Calculated properties

We ran PBE on Hg2Rb3KO4 (Amm2) (remark: doubtful) and found that its average bond length from Hg to its 2 closest atoms is 1.984 Å.